First-principles data

| formula | symmetry | method | result |
|---|---|---|---|
| F6Hg2Pa | P-31m | DFT-r2SCAN | imaginary part of the interband dielectric function at 0.5 eV 0.00; imaginary part of the interband dielectric function at 0.75 eV 0.00; imaginary part of the interband dielectric function at 1 eV 0.00; imaginary part of the interband dielectric function at 1.25 eV 0.00; imaginary part of the interband dielectric function at 1.5 eV 0.00; imaginary part of the interband dielectric function at 2 eV 0.09 |
| MgRhSb | Pnma | DFT-r2SCAN | real relative permittivity (n² − k²) at 633 nm 2.6; imaginary dielectric function ε2(633 nm) 11 |
| RhY2 | C2/m | DFT-r2SCAN | heat of formation -0.6 eV per atom |
| F2OTl4 | I-42m | r2SCAN+rVV10 | occupation n_2p per F atom 5.6; DOS-weighted average of E − E_VBM over occupied F 2p states -3.86 eV |
| AlI6O18Rb2 | R-3 | DFT-r2SCAN | principal EFG component Vzz at the Rb site 2.21 ×10²¹ V/m²; asymmetry parameter of the electric field gradient at Rb 0.00; Rb quadrupolar coupling constant CQ (absolute value) 7.14 MHz; Rb NQR frequency ν_NQR (highest line) 3.57 MHz; principal EFG component Vzz at the Al site -0.08 ×10²¹ V/m²; asymmetry parameter of the electric field gradient at Al 0.00 |
| C26H29HgNO3 | P1 | r2SCAN+rVV10 | Pugh ratio (K/G) 2.02; speed of sound (longitudinal) 3.11 km s⁻¹; shear-wave speed cs 1.70 km s⁻¹; Debye velocity 1.90 km s⁻¹; ΘD 273 K; minimum lattice thermal conductivity κ_min 0.84 W/m·K |
| C8H16HgMnN12S8 | I-4 | DFT-HSE06 | calculated band gap 3.9 eV |
| CeH2I3 | P-1 | DFT-HSE06 | calculated min. direct gap 2.78 eV |